LAK on r2SCAN geometries predicts that an In atom (bonded to 5 O; to 6 O without the defect; 2.29 Å from the defect) at an O vacancy (charge 0; the missing O was bonded to 2 In and 1 Zn; nearest metals Zn at 1.7 Å, In at 1.8 Å, In at 2.3 Å, Ga at 3.2 Å and Ga at 3.2 Å) in amorphous InGaZnO4 (cooled at 270 K/ps) (remark: such values missed their lab check, which had only other elements; a learned potential made the glass) has a quadrupole coupling C_Q of ¹¹⁵In of 193 MHz.